DFT results

the study of doping limits (r2SCAN, against HSE06's band edges) run on CaSnO3 (Pnma) finished: n-type doping limit below the conduction-band bottom = -0.321 eV, p-type doping limit above the valence-band top = 1.48 eV
the study of doping limits (r2SCAN+rVV10, against HSE06's band edges) run on SbSe₂ (C2/m, no. 12) finished: n-type doping limit below the conduction-band bottom = 0.51 eV, p-type doping limit above the valence-band top = -0.38 eV, higher doping limit = 0.51 eV
the study of doping limits (r2SCAN, against HSE06's band edges) run on Ag₂CdGeTe₂Se₂ (C2, no. 5) finished: n-type doping limit below the conduction-band bottom = 0.06 eV, p-type doping limit above the valence-band top = 0.21 eV
the study of doping limits (r2SCAN+rVV10, against HSE06's band edges) run on ZrOTe (P4/nmm, no. 129) finished: n-type doping limit below the conduction-band bottom = -0.41 eV, p-type doping limit above the valence-band top = -0.45 eV
the study of doping limits (r2SCAN, against HSE06's band edges) run on InGeO₃ (P3̄1m, no. 162) finished: n-type doping limit below the conduction-band bottom = -0.87 eV, p-type doping limit above the valence-band top = 1.48 eV, lower doping limit = -0.87 eV
the study of doping limits (r2SCAN+rVV10, against HSE06's band edges) run on BeSnAsP (Cc, no. 9) finished: n-type doping limit below the conduction-band bottom = 0.14 eV, p-type doping limit above the valence-band top = -0.22 eV
the study of doping limits (r2SCAN+rVV10, against HSE06's band edges) run on Y2ZnSe4 (Fd-3m) finished: n-type doping limit below the conduction-band bottom = -1.00 eV, p-type doping limit above the valence-band top = 0.26 eV, higher doping limit = 0.26 eV
the study of doping limits (r2SCAN+rVV10, against HSE06's band edges) run on ordered BeSn₀.₅Ge₀.₅P₂ (I4̄, no. 82) finished: n-type doping limit below the conduction-band bottom = 0.11 eV, p-type doping limit above the valence-band top = -0.13 eV
the study of doping limits (r2SCAN+rVV10, against HSE06's band edges) run on In5As3Se3 (Pmm2) finished: n-type doping limit below the conduction-band bottom = -0.43 eV, p-type doping limit above the valence-band top = 0.46 eV
the study of doping limits (r2SCAN+rVV10, against HSE06's band edges) run on Ba2Ca2P2O (I4/mmm) finished: n-type doping limit below the conduction-band bottom = -1.41 eV, p-type doping limit above the valence-band top = -0.41 eV
the study of doping limits (r2SCAN+rVV10, against HSE06's band edges) run on BiSb3S6 (P21/m) finished: n-type doping limit below the conduction-band bottom = 0.30 eV
the study of doping limits (r2SCAN, against HSE06's band edges) run on CaY₂O₄ (Fd3̄m, no. 227) finished: n-type doping limit below the conduction-band bottom = 0.40 eV, p-type doping limit above the valence-band top = 1.89 eV
the study of doping limits (r2SCAN+rVV10, against HSE06's band edges) run on BaCu2GeS4 (P3121) finished: n-type doping limit below the conduction-band bottom = 1.05 eV, p-type doping limit above the valence-band top = 0.15 eV
the study of doping limits (r2SCAN+rVV10, against HSE06's band edges) run on ordered MgGeAs₁.₅P₀.₅ (C2, no. 5) finished: n-type doping limit below the conduction-band bottom = 0.29 eV, p-type doping limit above the valence-band top = 0.20 eV, lower doping limit = 0.20 eV
the study of doping limits (r2SCAN+rVV10, against HSE06's band edges) run on ordered Mg₀.₂₅Cd₀.₅Zn₀.₂₅Te (I4̄, no. 82) finished: n-type doping limit below the conduction-band bottom = 0.104 eV, p-type doping limit above the valence-band top = -0.04 eV
the study of doping limits (r2SCAN, against HSE06's band edges) run on Ca₂PF (Pmmn, no. 59) finished: n-type doping limit below the conduction-band bottom = -0.04 eV
the study of doping limits (r2SCAN, against HSE06's band edges) run on ZnBeSi₂N₄ (I4̄, no. 82) finished: n-type doping limit below the conduction-band bottom = 0.57 eV, p-type doping limit above the valence-band top = 2.01 eV
the study of doping limits (r2SCAN+rVV10, against HSE06's band edges) run on ordered CuIn₀.₅Al₀.₅S₂ (I4̄, no. 82) finished: n-type doping limit below the conduction-band bottom = 0.51 eV, p-type doping limit above the valence-band top = -0.11 eV, higher doping limit = 0.51 eV
the study of doping limits (r2SCAN, against HSE06's band edges) run on Cd₂Sn₃O₈ (C2/m, no. 12) finished: n-type doping limit below the conduction-band bottom = -1.10 eV, p-type doping limit above the valence-band top = 1.37 eV
the study of doping limits (r2SCAN+rVV10, against HSE06's band edges) run on Pr₃Si₂S₈Cl (C2/c, no. 15) finished: n-type doping limit below the conduction-band bottom = 0.80 eV, p-type doping limit above the valence-band top = 0.80 eV
the study of doping limits (r2SCAN+rVV10, against HSE06's band edges) run on Hg₂ZnSe₃ (Cc, no. 9) finished: n-type doping limit below the conduction-band bottom = -0.61 eV, p-type doping limit above the valence-band top = -0.14 eV, lower doping limit = -0.61 eV
the study of doping limits (r2SCAN, against HSE06's band edges) run on CaScGaO₄ (R3m, no. 160) finished: n-type doping limit below the conduction-band bottom = 1.08 eV, p-type doping limit above the valence-band top = 3.74 eV
the study of doping limits (r2SCAN+rVV10, against HSE06's band edges) run on CuPS (Pnma, no. 62) finished: n-type doping limit below the conduction-band bottom = -0.14 eV, p-type doping limit above the valence-band top = -1.56 eV
the study of doping limits (r2SCAN+rVV10, against HSE06's band edges) run on ordered Mg₀.₂₅Hg₀.₅Cd₀.₂₅Se (I4̄2m, no. 121) finished: n-type doping limit below the conduction-band bottom = -0.43 eV, p-type doping limit above the valence-band top = 0.18 eV
the study of doping limits (r2SCAN+rVV10, against HSE06's band edges) run on K₃Cu₃P₂ (R3̄m, no. 166) finished: n-type doping limit below the conduction-band bottom = -0.11 eV
the study of doping limits (r2SCAN, against HSE06's band edges) run on In₅P₃Te₃ (Pmm2, no. 25) finished: n-type doping limit below the conduction-band bottom = -0.35 eV, p-type doping limit above the valence-band top = -0.39 eV, lower doping limit = -0.39 eV
the study of doping limits (r2SCAN, against HSE06's band edges) run on BaY2S4 (Pnma) finished: n-type doping limit below the conduction-band bottom = -0.93 eV, p-type doping limit above the valence-band top = -0.14 eV
the study of doping limits (r2SCAN+rVV10, against HSE06's band edges) run on Na₃SbTe₃ (P2₁3, no. 198) finished: n-type doping limit below the conduction-band bottom = 0.56 eV, p-type doping limit above the valence-band top = 0.43 eV, lower doping limit = 0.43 eV
the study of doping limits (r2SCAN, against HSE06's band edges) run on KGe₃P₃ (Pmc2₁, no. 26) finished: n-type doping limit below the conduction-band bottom = 0.41 eV, p-type doping limit above the valence-band top = 0.89 eV, lower doping limit = 0.41 eV
the study of doping limits (r2SCAN, against HSE06's band edges) run on KLaSiSe₄ (P2₁, no. 4) finished: n-type doping limit below the conduction-band bottom = 0.88 eV
the study of doping limits (r2SCAN, against HSE06's band edges) run on chalcopyrite zinc tin phosphide finished: n-type doping limit below the conduction-band bottom = 0.193 eV, p-type doping limit above the valence-band top = 0.00 eV
the study of doping limits (r2SCAN, against HSE06's band edges) run on BeZnSn2As4 (I-42m) finished: n-type doping limit below the conduction-band bottom = -0.39 eV, p-type doping limit above the valence-band top = -0.18 eV